Simulation summary

Formula	Case	Method	Remark	Calculated band gap (counting any defect levels) [eV]
orthorhombic ZrO<sub>2</sub> (Pbcn, nonpolar) doped with 6.25 cation% Sc and 3.12 anion% F	fully relaxed, single Zr<sub>30</sub>Sc<sub>2</sub>O<sub>62</sub>F<sub>2</sub> SQS	HSE06 on r²SCAN+rVV10 geometries	not checked against measurements	6.2